Simulation summary

Q: What does BEEF-vdW give for a neutral Vac_W center in WCo2Pt (I-4m2, No. 119) (36-atom supercell)?
A: The density of states N(E) averaged over approximately E_F ± 0.4 eV is 0.930 states/eV per atom, the electron spin polarization in an energy window around E_F is -38.70 %, the total magnetic moment per cell is 17.12 Bohr magnetons and the maximum local spin moment is 1.327 Bohr magnetons.

Task: estimate the B3LYP result for Hf3PtS8 (C2/m, No. 12).
Answer: calculated largest energy gap near the Fermi level 2.268 eV and calculated HOMO-LUMO energy gap ΔE_HL 2.268 eV

Q: What does r2SCAN give for Cd3ZnSSe3 (Pm, No. 6)?
A: The unit cell dimension a is 6.891 angstrom, the b lattice parameter is 4.171 angstrom and the cell length c is 7.319 angstrom.

Task: estimate the r2SCAN result for Mg4TiIn (Amm2, No. 38).
Answer: average volume per atom 21.6 Å^3/atom

Q: What does PBEsol give for V2FePt3 (Cmmm, No. 65) (remark: not the ground state)?
A: The calculated E_gap is 0.00 eV.

Q: What does r2SCAN give for a neutral Sn vacancy (site 5 of 5) in Sn5Ge4Si (Cm) (30-atom cell)?
A: The density of states N(E) averaged over approximately E_F ± 0.4 eV is 0.256 states/eV per atom.

Q: What does r²SCAN+SOC give for a Ti_Sn center in A15 Mo3Sn (1-in-8 replacement)?
A: The substitution energy is -0.58 eV.

Task: estimate the PBEsol result for the (10-10) face of Mg3Y3Au2Ga (P-62m, No. 189) (6.6 Å thick film).
Answer: surface energy per unit area 1.34 J/m^2

Task: estimate the PBEsol result for Y3GeTe2 (C2/m, No. 12) (remark: without LO-TO splitting).
Answer: top zone-centre optical mode 199 cm-1

Q: What does HSE12 give for a Se_Cl center in UNCl (P4/nmm, No. 129) (with 25% selenium)?
A: The total magnetic moment per cell is 7 Bohr magnetons and the maximum local spin moment is 1.999 Bohr magnetons.

Q: What does HSE06 give for a neutral Cl vacancy in TlGeVCl6 (P312) (27-atom cell)?
A: The calculated HOMO-LUMO energy gap ΔE_HL is 0.385 eV, the total magnetic moment per cell is 7 Bohr magnetons and the maximum local spin moment is 2.527 Bohr magnetons.

Q: What does HSEsol+SOC give for a slab cut parallel to the (100) plane of HfTi2O (thickness ≈ 9 Å, indices referred to the ordered cell)?
A: The density of states N(E) averaged over approximately E_F ± 0.2 eV is 0.383 states/eV per atom.

Q: What does PBEsol give for the (001) face of TiMoSi4 (C2/m, No. 12) (14.1 Å thick film)?
A: The surface energy per unit area is 1.44 J/m^2.

Task: estimate the TM result for a neutral Vac_Hg center in NaHgSe (C2/m, No. 12) (24-atom supercell) (remark: doubtful: the cell, or its vacuum, may be too small for this result).
Answer: calculated largest energy gap near the Fermi level 1.577 eV and calculated HOMO-LUMO energy gap ΔE_HL 1.577 eV

Q: What does LDA give for the (0001) face of Ti3W4 (R-3m, No. 166) (6.3 Å thick film)?
A: The vacuum work function is 4.55 eV.

Task: estimate the r²SCAN+D3(BJ)-ATM result for a neutral Va_Si center in Sr3VSi2O8 (P-3m1, No. 164) (42-atom supercell).
Answer: total magnetic moment per cell 5 Bohr magnetons and maximum local spin moment 1.273 Bohr magnetons